Task: estimate the r2SCAN+rVV10 result for SrBiSe2 in R-3m.
Answer: V/N 29.5 Å^3/atom

Task: estimate the r2SCAN result for chalcopyrite BeSiAs2 in I-42d.
Answer: density 4.10 g/cm^3, ΔE vs. competing phases -118 meV/atom and cohesion energy 3.85 eV per atom

Task: estimate the G0W0 from r2SCAN result for B9C2N9 in R3m.
Answer: minimum vertical band gap from one-shot GW with spin-orbit coupling 7.80 eV and calculated G0W0+SOC direct–fundamental gap difference 1.97 eV

Task: estimate the r2SCAN result for SrSmGaO4 in Pna21.
Answer: conduction-band density of states effective mass 0.46 m_e, DOS effective mass md* for holes 6.18 m_e, averaged hole mass from the r2SCAN meta-GGA 2.14 m_e, smallest splitting between the lowest and next conduction bands near the conduction band minimum 0.22 eV, electron effective mass in the lightest direction 0.38 m_e and electron effective mass in the heaviest direction 0.70 m_e

Q: What does HSE06 give for Pb2LuTaO6 in P21/c?
A: The calculated minimum direct band gap is 3.86 eV and the calculated band gap including spin-orbit coupling is 3.57 eV.

Task: estimate the r2SCAN result for Hf18Sn5OsO48 in C2.
Answer: calculated band gap Eg 0.73 eV

Task: estimate the r2SCAN result for the Cu2BeSiTe4 (102) surface in I-4 (remark: may be polar).
Answer: E_surf 0.47 J/m2

Task: estimate the r2SCAN result for the (111) surface of Ho4GaSbS9 in Aea2.
Answer: E_surf 0.66 J/m2